Simulation summary

C9H13NO4 [Cc]
functional: r2SCAN+rVV10
average QTAIM atomic volume of C: 9.4 Å³
average QTAIM atomic volume of H: 4.8 Å³
average QTAIM atomic volume of O: 16.4 Å³
average QTAIM atomic volume of N: 13.2 Å³

Cs2NiP2S6 [P21/c]
functional: r2SCAN+rVV10
average QTAIM atomic volume of Cs: 36.5 Å³
average QTAIM atomic volume of Ni: 11.0 Å³
average QTAIM atomic volume of P: 10.2 Å³
average QTAIM atomic volume of S: 30.0 Å³

Np2 Te6 Th1 Tl3 [C2/m]
functional: r2SCAN+rVV10
average QTAIM atomic volume of Tl: 31.9 Å³
average QTAIM atomic volume of Th: 24.9 Å³
average QTAIM atomic volume of Np: 24.7 Å³
average QTAIM atomic volume of Te: 42.4 Å³

Ca1 La3 Se4 [Pm-3m]
functional: r2SCAN+rVV10
average QTAIM atomic volume of Ca: 14.6 Å³
average QTAIM atomic volume of La: 23.2 Å³
average QTAIM atomic volume of Se: 34.2 Å³

C31H24N9O [P1]
functional: r2SCAN+rVV10
average QTAIM atomic volume of C: 9.5 Å³
average QTAIM atomic volume of H: 6.3 Å³
average QTAIM atomic volume of O: 13.2 Å³
average QTAIM atomic volume of N: 21.0 Å³

C16H8O3 [P-1]
functional: r2SCAN+rVV10
average QTAIM atomic volume of C: 10.2 Å³
average QTAIM atomic volume of H: 6.4 Å³
average QTAIM atomic volume of O: 17.8 Å³

Ba2 Mg1 Pd3 Sb4 [P-4m2]
functional: r2SCAN+rVV10
average QTAIM atomic volume of Ba: 26.4 Å³
average QTAIM atomic volume of Mg: 7.1 Å³
average QTAIM atomic volume of Pd: 23.1 Å³
average QTAIM atomic volume of Sb: 30.3 Å³

As1 Te3 Y4 [I4/mmm]
functional: r2SCAN+rVV10
average QTAIM atomic volume of Y: 16.9 Å³
average QTAIM atomic volume of As: 36.0 Å³
average QTAIM atomic volume of Te: 39.9 Å³

CrPd6Te2 [I4mm]
functional: r²SCAN
average QTAIM atomic volume of Cr: 11.1 Å³
average QTAIM atomic volume of Pd: 17.0 Å³
average QTAIM atomic volume of Te: 26.0 Å³

Ta4NbCr [P4/mmm]
functional: r²SCAN
average QTAIM atomic volume of Ta: 17.8 Å³
average QTAIM atomic volume of Nb: 16.7 Å³
average QTAIM atomic volume of Cr: 13.9 Å³

Li1 O4 Ru1 [Cmcm]
functional: r²SCAN
average QTAIM atomic volume of Li: 3.1 Å³
average QTAIM atomic volume of Ru: 11.5 Å³
average QTAIM atomic volume of O: 15.4 Å³

Ca1 Cu2 Ge4 La1 [Amm2]
functional: r²SCAN
average QTAIM atomic volume of Ca: 14.2 Å³
average QTAIM atomic volume of La: 22.1 Å³
average QTAIM atomic volume of Cu: 15.3 Å³
average QTAIM atomic volume of Ge: 22.6 Å³

Au6 Ca2 Ge1 [Fm-3m]
functional: r²SCAN
average QTAIM atomic volume of Ca: 13.7 Å³
average QTAIM atomic volume of Au: 24.8 Å³
average QTAIM atomic volume of Ge: 13.3 Å³

C2 Cl4 N3 P1 [Cmcm]
functional: r2SCAN+rVV10
average QTAIM atomic volume of C: 5.6 Å³
average QTAIM atomic volume of P: 4.7 Å³
average QTAIM atomic volume of N: 16.1 Å³
average QTAIM atomic volume of Cl: 30.8 Å³

scandium sesquioxide (Sc2O3) [R-3]
functional: r²SCAN
average QTAIM atomic volume of Sc: 8.7 Å³
average QTAIM atomic volume of O: 14.7 Å³

Al2 In5 Ti4 [P2/m]
functional: r²SCAN
average QTAIM atomic volume of Ti: 13.2 Å³
average QTAIM atomic volume of In: 24.3 Å³
average QTAIM atomic volume of Al: 18.0 Å³

Cr2 Na2 Te6 V1 [C2/m]
functional: r2SCAN+rVV10
average QTAIM atomic volume of Na: 10.2 Å³
average QTAIM atomic volume of Cr: 12.1 Å³
average QTAIM atomic volume of V: 11.9 Å³
average QTAIM atomic volume of Te: 40.5 Å³

Li3Mn2TiSe6 [C2/m]
functional: r²SCAN
average QTAIM atomic volume of Li: 3.8 Å³
average QTAIM atomic volume of Mn: 11.6 Å³
average QTAIM atomic volume of Ti: 9.8 Å³
average QTAIM atomic volume of Se: 31.1 Å³

Al5 Mg3 Sr4 [P63/mmc]
functional: r²SCAN
average QTAIM atomic volume of Sr: 21.5 Å³
average QTAIM atomic volume of Mg: 26.8 Å³
average QTAIM atomic volume of Al: 29.8 Å³

N1 Ta1 Zr1 [P4/nmm]
functional: r²SCAN
average QTAIM atomic volume of Zr: 12.5 Å³
average QTAIM atomic volume of Ta: 18.4 Å³
average QTAIM atomic volume of N: 12.5 Å³

Hf2V3Mo [R-3m]
functional: r²SCAN
average QTAIM atomic volume of Hf: 16.0 Å³
average QTAIM atomic volume of V: 15.0 Å³
average QTAIM atomic volume of Mo: 22.4 Å³

Ag1 Cs1 F4 Rb1 [Cmcm]
functional: r²SCAN
average QTAIM atomic volume of Cs: 34.0 Å³
average QTAIM atomic volume of Rb: 26.8 Å³
average QTAIM atomic volume of Ag: 14.3 Å³
average QTAIM atomic volume of F: 15.6 Å³

Bi2 Pd8 Se1 [Immm]
functional: r²SCAN
average QTAIM atomic volume of Pd: 17.3 Å³
average QTAIM atomic volume of Bi: 19.6 Å³
average QTAIM atomic volume of Se: 15.7 Å³

Nb1 Pd3 Se4 [P-43m]
functional: r2SCAN+rVV10
average QTAIM atomic volume of Pd: 21.5 Å³
average QTAIM atomic volume of Nb: 13.9 Å³
average QTAIM atomic volume of Se: 29.1 Å³